First-principles data

* diamond-cubic Ge (Fd-3m), vacancy of Ge next to a vacancy of Ge, net spin 1 μB at charge -1 and 2 μB at charge -2: DD-r2SCAN (remark: the spin is unsure; a lower electronic state was found; less sure for a partly filled level; depends on the cell's size; such values missed their lab check) vertical emission energy for radiative electron capture at charge state -1 0.42 eV, E$_{abs}$ for electron photoemission to the conduction band from q = -2 (vertical) 0.45 eV, vertical optical emission energy, defect to valence band, charge -2 before capture 0.25 eV, vertical photoionization energy for hole emission from charge state -1 0.29 eV